DFT results

Compound & Symmetry & System & experimental value & Method & Remark & Surface energy [J/m²] \\
\hline
Sc$_{2}$GeHfO$_{7}$ & Cm & (010) slab, 4.4 Å thick & - & BLYP & doubtful: it includes the strain energy of another functional's geometry & 1.1 \\
InCu3O2 & P2 & (100) surface, 9.1 Å film & - & DFT (PBE) & - & 0.4 \\
stishovite (SiO2) & P42/mnm & (110) surface, 12.0 Å film & SiO2 (amorphous): mean surface energy = 0.26 J/m² (siloxane (Si-O-Si) surface) & PBE+D3 & doubtful: it includes the strain energy of another functional's geometry & 1.6 \\
vacancy-ordered double perovskite cesium hexachlorotellurate & - & (111) slab, 18.1 Å thick & - & r²SCAN+SOC & - & 0.1 \\
MnPtAs & F-43m & (110) slab, 4.2 Å thick & - & DFT (PBE) & doubtful: it includes the strain energy of another functional's geometry & 1.0 \\
fluorite-type PtIn$_{2}$ & - & (111) slab, 18.7 Å thick & - & DFT (PBE) & - & 0.7 \\
PbAs$_{2}$O$_{6}$ & P-31m & (11-20) slab, 7.5 Å thick & - & RPBE & doubtful: it includes the strain energy of another functional's geometry & 0.4 \\
orthorhombic nickel germanide & Pnma & (001) slab, 5.7 Å thick & - & DFT-LDA & doubtful: it includes the strain energy of another functional's geometry & 1.9 \\
Co2NiSi6 & I4/mmm & (100) surface, 3.8 Å film & - & DFT (PBEsol) & - & 1.8 \\
Si$_{2}$CN$_{4}$ & Aea2 & (100) slab, 8.3 Å thick & - & PET-MAD-S 1.6+D3(BJ) (machine-learned potential) & - & 1.5 \\
InGaSbAs & P3m1 & (11-20) slab, 8.7 Å thick & - & CHGNet 0.3.0 (machine-learned potential) & - & 0.2 \\
HfTi$_{2}$N$_{3}$ & Immm & (001) slab, 13.7 Å thick & - & SevenNet-l3i5 (machine-learned potential) & - & 2.4 \\
zinc germanium arsenide & R3m & (11-20) slab, 4.0 Å thick & - & PET-MAD-S 1.6 (machine-learned potential) & - & 0.5 \\
potassium aluminum tetrafluoride & I-4m2 & (100) slab, 7.3 Å thick & - & DFT-LDA & doubtful: it includes the strain energy of another functional's geometry & 0.2 \\
PtGe2 & Pnnm & (010) surface, 12.4 Å film & - & SevenNet-0 (machine-learned potential) & - & 0.8 \\
ordered AlP$_{0.5}$As$_{0.5}$ & R3m & (11-20) slab, 6.0 Å thick & - & SCAN & doubtful: it includes the strain energy of another functional's geometry & 1.0 \\